First-principles data

Si(100)-(2×1), with one F on each dimer atom, one impact of a neutral 35 eV Ar atom, incident along the normal, on a line that passes 1.31 Å from Si 2.5 Å below the top and 0.63 Å from Si 3.9 Å below the top, slab at 0 K, at the moment of the greatest force on the projectile by r2SCAN molecular dynamics (remark: one trajectory, not a mean) => force on the projectile 25.4 eV/Å, distance from the projectile to the nearest Si atom 1.61 Å, depth of the projectile (below the host's highest atom, negative above it) 2.59 Å, kinetic energy of the projectile 6.92 eV
clean (111)-oriented copper surface, one impact of a neutral 5 eV O atom, impact along the surface normal, target point offset 0.1 Å from the highest Cu, initial lateral distances 0.10 Å to top Cu and 1.36 Å to subsurface Cu (2.1 Å deep), substrate temperature 0 K, at the time of maximum force on the incident particle by r2SCAN molecular dynamics (remark: one trajectory, not a mean) => force on the projectile 43.8 eV/Å, distance from the projectile to the nearest Cu atom 1.26 Å, depth of the projectile (below the host's highest atom, negative above it) -1.27 Å
clean (111)-oriented platinum surface, one impact of a neutral 6.8 eV Xe atom, incidence angle 45° from the surface normal, impact parameters 1.63 and 1.95 Å to two top-layer Pt atoms, slab at 0 K, at peak force on the projectile by r2SCAN molecular dynamics (remark: one trajectory, not a mean) => force on the projectile 7.9 eV/Å, distance from the projectile to the nearest Pt atom 2.30 Å, depth of the projectile (below the host's highest atom, negative above it) -1.78 Å, kinetic energy of the projectile 3.49 eV
clean (100)-oriented tungsten surface, one impact of a neutral 25 eV He atom, incident along the normal, on a line that passes 1.19 Å from W at the top and 1.11 Å from W 1.5 Å below the top, slab at 0 K, at the moment of the greatest force on the projectile by r2SCAN molecular dynamics (remark: one trajectory, not a mean) => force on the projectile 79.4 eV/Å, distance from the projectile to the nearest W atom 1.05 Å, depth of the projectile (below the host's highest atom, negative above it) 0.69 Å, kinetic energy of the projectile 4.50 eV